r2SCAN+rVV10 predicts that Cs5AlH8 [I-4, #82] has a dNN(Al–H) of 1.63 Å and a dNN(Cs–H) of 2.94 Å.
HSE gives KPdCmO3 [C2/m, #12] a calculated energy gap of 2.3 eV.
r2SCAN+rVV10 predicts that Au3Sn2Te2 [C2/m] has an elastic modulus c46 of 3.3 GPa.
r²SCAN gives MgIrF6 [P312, #149] an elastic modulus c11 of 101 GPa, an elastic modulus c12 of 46.5 GPa, an elastic modulus c13 of 56.2 GPa, an elastic modulus c33 of 125 GPa, an elastic modulus c44 of 50.8 GPa and an elastic modulus c15 of 2.5 GPa.